First-principles data

| crystal | space group | system | method | remark | result | experiment |
|---|---|---|---|---|---|---|
| triclinic C6Al2Cl10N2S4 | P-1 | under an applied pressure of 2 GPa | LDA | - | reciprocal of the direction-averaged inverse hole effective mass 2.744 m₀ | - |
| trigonal Bi2Te3 | P-3m1 | under biaxial strain of +2% in the (0001) plane | PBEsol+D3(BJ) | - | reciprocal of the direction-averaged inverse hole effective mass 0.365 m₀ | unstrained Bi2Te3 (R-3m): hole mass 0.21 m_e (300 K) |
| C5H5NO3S | P21/c | at 4 GPa | r2SCAN+rVV10 | doubtful | reciprocal of the direction-averaged inverse hole effective mass 5.494 m₀ | - |
| tetragonal CdB2O4 | I4/m | - | mTASK | - | reciprocal of the direction-averaged inverse hole effective mass 1.601 m₀ | - |
| In2S3 | R-3c | +1.8% shear strain between [11-20] and [1-100] | BEEF-vdW | - | reciprocal of the direction-averaged inverse hole effective mass 0.716 m₀ | - |
| trigonal SiC | P3m1 | - | PBEsol | - | reciprocal of the direction-averaged inverse hole effective mass 0.567 m₀; median optical excitation energy 7.180 eV | SiC (6H, P63mc): hole mass 1 m_e (single overall value) |
| RhBiTe | P213 | at 3 GPa | r2SCAN | doubtful: the gap is so narrow that the bands may be inverted | reciprocal of the direction-averaged inverse hole effective mass 0.242 m₀ | - |
| triclinic C11H13ClN2O | P-1 | - | r2SCAN+D3(BJ) | doubtful | reciprocal of the direction-averaged inverse hole effective mass 5.292 m₀ | - |